{"compound": "scandium niobate", "space_group": "I4_1md, No. 109", "system": "(100) slab", "method": "r2SCAN meta-GGA", "surface energy [J/m²]": 0.74}
{"compound": "Li2Fe3Pd3Al8", "space_group": "Pm-3m, No. 221", "method": "GGA-PBEsol", "density [g/cm³]": 5.75, "states at Fermi level [per eV per atom]": 0.40}
{"compound": "V3AsSe3", "space_group": "Cm, No. 8", "method": "r2SCAN+rVV10", "formation energy [eV per atom]": -0.88}
{"compound": "FeAl2", "space_group": "Fddd, No. 70", "method": "r2SCAN meta-GGA", "shear modulus [GPa]": 56, "Young's modulus [GPa]": 146}
{"compound": "HfPt2In3", "space_group": "R3m", "method": "r2SCAN meta-GGA", "volume [Å³ per atom]": 21.8}
{"compound": "Y2NF3", "space_group": "P4_2/mcm, No. 132", "method": "HSE06 hybrid DFT", "calculated least direct gap [eV]": 4.01}
{"compound": "Sc6Ni12Cu6Ga14Ge", "space_group": "Pm-3, No. 200", "method": "r2SCAN meta-GGA", "shear modulus [GPa]": 70, "Young's modulus [GPa]": 179}
{"compound": "B5O3N3", "space_group": "Cc, No. 9", "system": "(13-1) slab", "method": "r2SCAN meta-GGA", "remark": "may be polar", "surface energy [J/m²]": 1.43}